Simulation summary

Q: What does optB88-vdW on rev-vdW-DF2 geometries give for an ordered monolayer of the sulfonic acid C6H6O3S (R-SO3H → RSO3* + ½ H2, R = phenyl) on bare Cu(111) substrate (remark: not checked against measurements; a small difference, which magnifies errors)?
A: The reaction energy per added molecule (on going from 3.64 to 4.55 per nm², negative if favourable) is -2.0 eV and the reaction energy per added molecule (on going from 4.55 to 5.21 per nm², negative if favourable) is 2.7 eV.